First-principles data

Compound  Method  Remark  Energy per atom to add monolayer 1 from the unstrained bulk metal (negative if it wets) [eV]  Energy per atom to add monolayer 2 from the unstrained bulk metal [eV]  Energy per atom to add monolayer 3 from the unstrained bulk metal [eV]  Change in surface energy from the first monolayer, against the bulk metal [J/m²]  Binding energy per atom of the first monolayer against free atoms (positive if bound) [eV]  Energy per atom to bury the first monolayer under the substrate's top layer [eV]
Fe(100) substrate with a pseudomorphic Ir coating  rev-vdW-DF2  the same calculation in r2SCAN+rVV10 missed its lab check on wetting  -0.04  0.33  -0.06  -0.07  7.74  0.00